We ran PBEsol + a wind-force scattering model on the jump of one solute Ta atom into a neighboring Ru vacancy in Ru (P6$_{3}$/mmc, no. 194) (jump vector (1, 1, 0) in fractional coordinates, jump length 2.7 Å) (remark: the same calculation in r2SCAN missed its lab check; its sign is often wrong in transition metals) and found that its electron-wind coefficient K, the wind's effective charge times the resistivity (negative if pushed along the electron flow) (current along the jump) is 98 μΩ cm.
When the gas-phase DEA reaction SbFBr + e⁻ → SbBr + F⁻ is calculated with B2GP-PLYP-D3(BJ)//ωB97X-D3(BJ) (remark: not checked against measurements), the thermochemical threshold energy at 0 K is 0.92 eV.
When the Hf vacancy on Si-terminated C49 HfSi2(021) (unreconstructed) is calculated with r²SCAN (remark: not checked against measurements; its lowest form is Si vacancy plus Hf vacancy plus Si adatom; a lower path may exist; a lower form of the defect may exist; another, rearranged cut of this plane is lower; this ideal face wouldn't be stable in equilibrium), the Vineyard attempt frequency (across [100]) is 300 THz and the magnitude of the saddle's imaginary frequency (across [100]) is 0.6 THz.
When S in an interstitial position in wurtzite GaN (lowest-energy state along the hop path) is calculated with PBEsol (remark: a rival form or path lies close; not checked against measurements), the relaxation volume (charge 0) is 20.1 Å³.